compound; space group; method; result
TaY2N3; C2/m; r²SCAN; "spin polarization of the current (negative for minority spin) 0.0 %; lowest Drude plasma frequency in any crystal direction 4.41 eV; highest Drude plasma frequency along any direction 5.26 eV; resistivity–MFP product 14.2 10⁻¹⁶ Ω m²; best-axis ρλ product 12.6 10⁻¹⁶ Ω m²; product of bulk resistivity and mean free path along the least favourable axis 16.1 10⁻¹⁶ Ω m²"
La5B2N6; C2/m; r2SCAN+rVV10; "spin polarization of the current (negative for minority spin) 0.0 %; rms electron velocity at the Fermi level 4.90 10⁵ m/s; lowest Drude plasma frequency in any crystal direction 1.15 eV; resistivity–MFP product 64.9 10⁻¹⁶ Ω m²; best-axis ρλ product 35.3 10⁻¹⁶ Ω m²; product of bulk resistivity and mean free path along the least favourable axis 170.3 10⁻¹⁶ Ω m²"
NbHfSb; Pnma; r²SCAN; "spin polarization of the current (negative for minority spin) 0.0 %; lowest Drude plasma frequency in any crystal direction 2.66 eV; highest Drude plasma frequency along any direction 3.42 eV; resistivity–MFP product 22.2 10⁻¹⁶ Ω m²; best-axis ρλ product 18.7 10⁻¹⁶ Ω m²; product of bulk resistivity and mean free path along the least favourable axis 29.0 10⁻¹⁶ Ω m²"
RuNiLiGe; P4_2/mmc; r²SCAN; "spin polarization of the current (negative for minority spin) 0.0 %; lowest Drude plasma frequency in any crystal direction 3.96 eV; highest Drude plasma frequency along any direction 5.55 eV; resistivity–MFP product 11.6 10⁻¹⁶ Ω m²; best-axis ρλ product 10.1 10⁻¹⁶ Ω m²; product of bulk resistivity and mean free path along the least favourable axis 16.6 10⁻¹⁶ Ω m²"
Mo3ScC3; Pm-3m; r²SCAN; "spin polarization of the current (negative for minority spin) 0.0 %; lowest Drude plasma frequency in any crystal direction 4.17 eV; highest Drude plasma frequency along any direction 4.17 eV; mean resistivity scaling figure of merit ρ_0λ 14.2 10⁻¹⁶ Ω m²; best-axis ρλ product 14.2 10⁻¹⁶ Ω m²; product of bulk resistivity and mean free path along the least favourable axis 14.2 10⁻¹⁶ Ω m²"
Zr2P3Se; P4mm; r2SCAN+rVV10; "spin polarization of the current (negative for minority spin) 0.0 %; rms electron velocity at the Fermi level 9.37 10⁵ m/s; lowest Drude plasma frequency in any crystal direction 1.37 eV; resistivity–MFP product 21.6 10⁻¹⁶ Ω m²; best-axis ρλ product 15.0 10⁻¹⁶ Ω m²; product of bulk resistivity and mean free path along the least favourable axis 187.6 10⁻¹⁶ Ω m²"
CuScGe; P-62m; r²SCAN; "spin polarization of the current (negative for minority spin) 0.0 %; lowest Drude plasma frequency in any crystal direction 1.47 eV; highest Drude plasma frequency along any direction 2.42 eV; resistivity–MFP product 56.0 10⁻¹⁶ Ω m²; best-axis ρλ product 34.5 10⁻¹⁶ Ω m²; product of bulk resistivity and mean free path along the least favourable axis 81.2 10⁻¹⁶ Ω m²"
Zr3Te; I-4; r²SCAN; "spin polarization of the current (negative for minority spin) 0.0 %; lowest Drude plasma frequency in any crystal direction 1.20 eV; highest Drude plasma frequency along any direction 1.44 eV; resistivity–MFP product 44.4 10⁻¹⁶ Ω m²; best-axis ρλ product 40.8 10⁻¹⁶ Ω m²; product of bulk resistivity and mean free path along the least favourable axis 53.8 10⁻¹⁶ Ω m²"
C15 Rh2La; -; r²SCAN; spin polarization of the current (negative for minority spin) 0.0 %
PaUCo2; P2221; r²SCAN; "spin polarization of the current (negative for minority spin) 0.0 %; lowest Drude plasma frequency in any crystal direction 2.27 eV; highest Drude plasma frequency along any direction 2.63 eV; resistivity–MFP product 17.3 10⁻¹⁶ Ω m²; best-axis ρλ product 15.1 10⁻¹⁶ Ω m²; product of bulk resistivity and mean free path along the least favourable axis 20.1 10⁻¹⁶ Ω m²"
YZn3; Pnma; r2SCAN+rVV10; "spin polarization of the current (negative for minority spin) 0.0 %; rms electron velocity at the Fermi level 4.82 10⁵ m/s; lowest Drude plasma frequency in any crystal direction 3.23 eV; resistivity–MFP product 17.4 10⁻¹⁶ Ω m²; best-axis ρλ product 13.8 10⁻¹⁶ Ω m²; product of bulk resistivity and mean free path along the least favourable axis 24.5 10⁻¹⁶ Ω m²"
Ba2N2Cl; C2/c; r2SCAN+rVV10; "spin polarization of the current (negative for minority spin) 1 %; rms electron velocity at the Fermi level 4.02 10⁵ m/s; lowest Drude plasma frequency in any crystal direction 0.23 eV; resistivity–MFP product 43.4 10⁻¹⁶ Ω m²; best-axis ρλ product 17.7 10⁻¹⁶ Ω m²; maximum plasma frequency 3.99 eV"
B2 CdSc; -; r²SCAN; "spin polarization of the current (negative for minority spin) 0.0 %; lowest Drude plasma frequency in any crystal direction 4.41 eV; highest Drude plasma frequency along any direction 4.41 eV; resistivity–MFP product 11.8 10⁻¹⁶ Ω m²; best-axis ρλ product 11.8 10⁻¹⁶ Ω m²; product of bulk resistivity and mean free path along the least favourable axis 11.8 10⁻¹⁶ Ω m²"
Al2KGe; P4/nmm; r²SCAN; "spin polarization of the current (negative for minority spin) 0.0 %; lowest Drude plasma frequency in any crystal direction 0.18 eV; highest Drude plasma frequency along any direction 4.96 eV; resistivity–MFP product 25.3 10⁻¹⁶ Ω m²; best-axis ρλ product 16.9 10⁻¹⁶ Ω m²; rms electron velocity at the Fermi level 7.35 10⁵ m/s"
HgGa3; R-3m; r2SCAN+rVV10; "spin polarization of the current (negative for minority spin) 0.0 %; rms electron velocity at the Fermi level 12.45 10⁵ m/s; lowest Drude plasma frequency in any crystal direction 7.26 eV; resistivity–MFP product 9.8 10⁻¹⁶ Ω m²; best-axis ρλ product 8.7 10⁻¹⁶ Ω m²; product of bulk resistivity and mean free path along the least favourable axis 12.8 10⁻¹⁶ Ω m²"
Pd5Th3; P-62m; r2SCAN+rVV10; "spin polarization of the current (negative for minority spin) 0.0 %; rms electron velocity at the Fermi level 4.25 10⁵ m/s; lowest Drude plasma frequency in any crystal direction 3.07 eV; resistivity–MFP product 19.0 10⁻¹⁶ Ω m²; best-axis ρλ product 14.4 10⁻¹⁶ Ω m²; product of bulk resistivity and mean free path along the least favourable axis 22.7 10⁻¹⁶ Ω m²"
Ni3B; Pnma; r²SCAN; "spin polarization of the current (negative for minority spin) 0.0 %; lowest Drude plasma frequency in any crystal direction 2.73 eV; highest Drude plasma frequency along any direction 3.82 eV; resistivity–MFP product 10.9 10⁻¹⁶ Ω m²; best-axis ρλ product 8.8 10⁻¹⁶ Ω m²; product of bulk resistivity and mean free path along the least favourable axis 17.1 10⁻¹⁶ Ω m²"
CaIn5N2; P-3m1; r2SCAN+rVV10; "spin polarization of the current (negative for minority spin) 0.0 %; rms electron velocity at the Fermi level 7.52 10⁵ m/s; lowest Drude plasma frequency in any crystal direction 1.12 eV; resistivity–MFP product 27.0 10⁻¹⁶ Ω m²; best-axis ρλ product 18.9 10⁻¹⁶ Ω m²; product of bulk resistivity and mean free path along the least favourable axis 186.0 10⁻¹⁶ Ω m²"
MnNiGaGe2; P4/nmm; r²SCAN; "spin polarization of the current (negative for minority spin) 0.0 %; lowest Drude plasma frequency in any crystal direction 1.84 eV; highest Drude plasma frequency along any direction 4.82 eV; resistivity–MFP product 16.5 10⁻¹⁶ Ω m²; best-axis ρλ product 11.9 10⁻¹⁶ Ω m²; product of bulk resistivity and mean free path along the least favourable axis 71.6 10⁻¹⁶ Ω m²"
Ca2Y3Ge3; P63/mcm; r²SCAN; "spin polarization of the current (negative for minority spin) 35 %; lowest Drude plasma frequency in any crystal direction 0.99 eV; highest Drude plasma frequency along any direction 1.03 eV; resistivity–MFP product 177.8 10⁻¹⁶ Ω m²; best-axis ρλ product 174.7 10⁻¹⁶ Ω m²; product of bulk resistivity and mean free path along the least favourable axis 184.2 10⁻¹⁶ Ω m²"
Ga5Mg2; I4/mmm; r²SCAN; "spin polarization of the current (negative for minority spin) 0.0 %; lowest Drude plasma frequency in any crystal direction 3.77 eV; highest Drude plasma frequency along any direction 5.36 eV; resistivity–MFP product 20.1 10⁻¹⁶ Ω m²; best-axis ρλ product 17.1 10⁻¹⁶ Ω m²; product of bulk resistivity and mean free path along the least favourable axis 30.4 10⁻¹⁶ Ω m²"
Pt4PaTh2; I-42d; r²SCAN; "spin polarization of the current (negative for minority spin) 0.0 %; lowest Drude plasma frequency in any crystal direction 1.96 eV; highest Drude plasma frequency along any direction 2.36 eV; resistivity–MFP product 24.4 10⁻¹⁶ Ω m²; best-axis ρλ product 19.0 10⁻¹⁶ Ω m²; product of bulk resistivity and mean free path along the least favourable axis 28.5 10⁻¹⁶ Ω m²"
Sc2BC2; I4/mmm; r²SCAN; "spin polarization of the current (negative for minority spin) 0.0 %; lowest Drude plasma frequency in any crystal direction 2.94 eV; highest Drude plasma frequency along any direction 5.34 eV; resistivity–MFP product 15.6 10⁻¹⁶ Ω m²; best-axis ρλ product 10.5 10⁻¹⁶ Ω m²; product of bulk resistivity and mean free path along the least favourable axis 20.6 10⁻¹⁶ Ω m²"
IrBa3N3; P6_3/m; GGA-PBEsol; "spin polarization of the current (negative for minority spin) 0.0 %; ħω_p,max − ħω_p,min 2.86 eV"